Simulation summary

## BeAg2TiSe4 in I-42m
PBEsol results
bulk elastic modulus: 65 GPa

## Hf4N2AsTe in P-6m2
SevenNet-l3i5 (machine-learned potential) results
bulk elastic modulus: 156 GPa

## CaPbSeO₆ in P312
SevenNet-0 (machine-learned potential) results
bulk elastic modulus: 91 GPa

## KCuC₂ in P4/mmm
HISS+SOC results
bulk elastic modulus: 34 GPa

## Mg₂CdZn₃Se₆ in P3m1
MACE-MPA-0+D3(BJ) (machine-learned potential) results
bulk elastic modulus: 55 GPa

## Ge₅C₃ in Cm
PET-OMat-S (machine-learned potential) results
bulk elastic modulus: 106 GPa

## Sr₂N₂H in C2/c
PET-OMat-S (machine-learned potential) results
bulk elastic modulus: 42 GPa

## Ca3HfZr2Sb6 in Cm
PBEsol results
bulk elastic modulus: 59 GPa

## BeCd₂STe₂ in P6₃mc
PBEsol results
bulk elastic modulus: 51 GPa

## Ag₂MnPbTe₄ in I4̄2m
SevenNet-l3i5 (machine-learned potential) results
bulk elastic modulus: 32 GPa

## TiAuGa in F4̄3m
PBEsol results
bulk elastic modulus: 133 GPa

## calcium nitride fluoride (Ca₂NF) in R3̄m
PBEsol results
bulk elastic modulus: 73 GPa

## Al₂Ga₂P₂NSb in Pmm2
HSE06 results
bulk elastic modulus: 88 GPa

## SnPbSi2O8 in P2/m
PBEsol results
bulk elastic modulus: 221 GPa

## B2NP in R3m
GFN1-xTB (tight binding) results
bulk elastic modulus: 214 GPa

## WNb₃SSe₇ in P3m1
rVV10 results
bulk elastic modulus: 47 GPa

## CaYSeS in R3m
MACE-MPA-0 (machine-learned potential) results
bulk elastic modulus: 66 GPa

## CaYIr₂Ga in Imm2
HSE06 results
bulk elastic modulus: 115 GPa

## TiNb5 in C2/m
HSE06 results
bulk elastic modulus: 170 GPa

## InAl₅N₄As₂ in R3
PET-OMAD-S (machine-learned potential) results
bulk elastic modulus: 103 GPa

## NbW2CN2 in Amm2
PBEsol results
bulk elastic modulus: 377 GPa

## In₂GeO in I4̄2d
PBEsol results
bulk elastic modulus: 68 GPa

## Li₂BaCaSb₂ in P3̄m1
vdW-DF3-opt2 results
bulk elastic modulus: 36 GPa

## B₅N₂P₂As in Cm
SevenNet-l3i5 (machine-learned potential) results
remark: doubtful: it relaxed to a cell whose proportions differ from the given one's by over 8%
bulk elastic modulus: 191 GPa